First-principles data

amorphous In-Zn oxide (In:Zn = 1:2), Zn atom (bonded to 4 O at 1.96 to 2.02 Å), defect-free, quenched sample 6
functional: HSE06 on r²SCAN geometries
remark: such values missed their lab check; a learned potential made the glass
⁶⁷Zn NMR quadrupolar coupling parameter C_Q: 27.8 MHz